First-principles data

Formula & Case & Functional & Remark & Initial-state part of the Co 2p3/2 shift (relative to Co bonded to 7 C in gaseous CoCp(CO)2) [eV] \\
\hline
SiO2(101) (α-cristobalite, single SiOH: 4.9 nm⁻²) & Co atom (in CHCoO2; bonded to 2 O and C, and to 2 O of the surface) of the adsorbed product of the step O-Co(C5H5)* + HCOOH → O-Co(O2CH)* + CpH (earlier: CoCp2 binds at O-H and loses Cp as CpH), surface concentration Γ = 0.61 nm⁻² & r2SCAN ΔSCF on r2SCAN+rVV10 geometries & not checked against measurements; the product may have lower forms; about the mean of a spin-split line; functionals disagree widely; less sure for a transition metal in a compound & 0.24 \\